Calculated properties

According to r2SCAN+rVV10, In₀.₁₄Sn₀.₀₈Se₀.₇₈ glass (remark: a learned potential made the glass) has an electronic dielectric constant of 8.44 and a static dielectric constant of 14.0. At the r2SCAN+rVV10 level, Sn₀.₇₆Ga₀.₂₄O₁.₈₈ glass (remark: a learned potential made the glass) shows an electronic dielectric constant of 4.15 and a static dielectric constant of 14.8. At the r2SCAN+rVV10 level, C-H-B glass (32 at.% H and 25 at.% B, balance C, mass density 2.374 g cm⁻³) (remark: a learned potential made the glass; the glass is under strong stress) shows an electronic dielectric constant of 9.42 and a static dielectric constant of 13.1. At the r2SCAN+rVV10 level, amorphous Zn43In33Sn24 oxide (remark: a learned potential made the glass) shows an electronic dielectric constant of 4.40 and a static dielectric constant of 16.1. At the r2SCAN+rVV10 level, amorphous Hf54Ti22Ta13Zr11 oxide (remark: a learned potential made the glass) shows an electronic dielectric constant of 4.69 and a static dielectric constant of 21.4. At the r2SCAN+rVV10 level, amorphous Hf72Sr28 oxynitride with 29% N (remark: a learned potential made the glass) shows an electronic dielectric constant of 4.58 and a static dielectric constant of 18.5. According to r2SCAN+rVV10, Zr₀.₅₈Ta₀.₃Nb₀.₁₂O₂.₂₁ glass (remark: a learned potential made the glass) has an electronic dielectric constant of 4.62 and a static dielectric constant of 22.5. According to r2SCAN+rVV10, amorphous Si76H24 at 2.041 g/cm³ (remark: a learned potential made the glass) has an electronic dielectric constant of 11.6 and a static dielectric constant of 12.5. At the r2SCAN+rVV10 level, amorphous B46N46H8 at 2.975 g/cm³ (remark: a learned potential made the glass; the glass is under strong stress) shows an electronic dielectric constant of 4.74 and a static dielectric constant of 8.41. At the r2SCAN+rVV10 level, Ta₀.₅₁Te₀.₄₉O₂.₂₅₅ glass (remark: a learned potential made the glass) shows an electronic dielectric constant of 4.41 and a static dielectric constant of 22.0. At the r2SCAN+rVV10 level, amorphous Ca40Si38Al22 oxide (remark: a learned potential made the glass) shows an electronic dielectric constant of 2.66 and a static dielectric constant of 8.47. At the r2SCAN+rVV10 level, amorphous Hf74Si19Al7 oxynitride with 48% N (remark: a learned potential made the glass) shows an electronic dielectric constant of 5.21 and a static dielectric constant of 19.3.